DFT results

compound & symmetry & system & method & remark & calculated electronic band gap [eV] & measured \\
\hline
AgInTe₄Zn₂ & I4̄ & - & G0W0 with spin-orbit coupling & - & 1.22 & - \\
Cu₁₁Nb₄Te₁₆Tl & I4̄2m & - & HSEsol & - & 1.07 & - \\
LiO₂Tl₃ & C2/m & - & HSE06 & - & 1.31 & - \\
Mg₃S₄Zn & Pmn2₁ & - & HSE06 & - & 4.26 & - \\
As₂BaGa₂ & P2₁/c & - & G0W0 with spin-orbit coupling & - & 1.81 & - \\
CdMg₂S₃ & Fdd2 & - & r2SCANh & - & 3.68 & - \\
CuIn5Se4S4 & F-43m & - & HSE06 & - & 1.02 & CuIn5Se4S4 (phase not stated): band gap 1.3 eV (film, spray pyrolysis) \\
Sb₄Se₃Te₃ & Cm & - & HSE06 & - & 0.32 & Sb2Se1.5Te1.5 (alloy): optical gap 0.09 eV (optical properties) \\
CdCu₂GeSeTe₃ & Cm & - & HSE06 & - & 0.64 & - \\
moganite (O₂Si) & - & - & DD-r2SCANH & - & 10.53 & O2Si (phase not stated): band gap 9.0 eV (300 K) \\
AuTa₅ & Cmmm & - & r2SCAN & - & 0.00 & - \\
Ge₃SeTe₂ & P3m1 & - & HSE06 & - & 0.74 & - \\
Ce₂O₇Y₂ & Fd3̄m & - & HSE06 & - & 3.21 & - \\
ScI3 & P63/mmc & - & HSE06 & - & 2.31 & - \\
Ba8Sr23CdO32 & P4/mmm & no spin & PBE0 & - & 4.44 & - \\
CuAu-I ordered As₂GaIn & P4̄m2 & - & HSEsol & - & 0.70 & Ga0.5In0.5As (alloy, F-43m): band gap 0.75 eV \\
LuO₄₀Sc₁₅Sr₁₆ & Cm & - & HSE06 & - & 5.34 & - \\
PbSe & Cmcm & - & QSGW & - & 1.69 & PbSe (halite, Fm-3m): band gap 0.27 eV \\
orthorhombic MgN₂Si & Pna2₁ & - & r2SCAN & - & 4.76 & band gap 5.6 eV (X-ray emission and absorption) \\
monoclinic Gd₂O₁₂W₃ & - & - & HSE06 & - & 5.23 & - \\
CuPt-ordered AlAs₂Ga & R3m & - & TASK & - & 1.91 & - \\
Al₄₀O₉₆SbSc₂₃ & C222 & - & r2SCAN & - & 2.91 & - \\
AlCa₃Na₃Sb₄ & P6₃mc & - & r2SCAN+rVV10 & - & 0.74 & - \\
Ag₇Cd₄KS₁₆Si₄ & P1 & - & r2SCANh & - & 2.24 & - \\
Ag₄As₂O₅ & Pnna & - & HSE06 & - & 3.29 & - \\
Cl₆Cs₂NaSb double perovskite & Fm3̄m & - & HSE06 & - & 3.88 & - \\
NdOPb & P4/nmm & - & HSE06 & 4f levels left out & 0.00 & - \\
Ag₄In₄SnTe₁₆Zn₇ & I4̄ & - & HSEsol & - & 0.32 & - \\
Ca₇O₃₂PbSr₂₄ & R3m & - & PBE0 & - & 4.95 & - \\
Hg8Cd3RhTe8S4 & Cm & - & r2SCAN+rVV10 & - & 0.07 & - \\
GaAlAsP & R3m & - & r2SCANh & - & 2.19 & - \\
Ga₂O₄Sr & Pnma & - & r2SCAN & - & 3.59 & Ga2O4Sr (phase not stated): optical gap 4.7 eV (optical absorption) \\